(100) TaMoO4 surface in Cmmm, 13.9 Å thick layer / HSE / E_vac − EF: 4.15 eV
(10-11) Ta5Ni8 surface in R-3m, 4.1 Å thick layer / optB88-vdW / E_vac − EF: 4.26 eV
(0001) Sc4Pd2Al surface in R-3m, 14.7 Å thick layer / GGA-PBEsol / E_vac − EF: 2.75 eV
Mn3Co, (0001) film, about 8 Å thick, with Ni for the outermost Co / LDA / E_vac − EF: 5.16 eV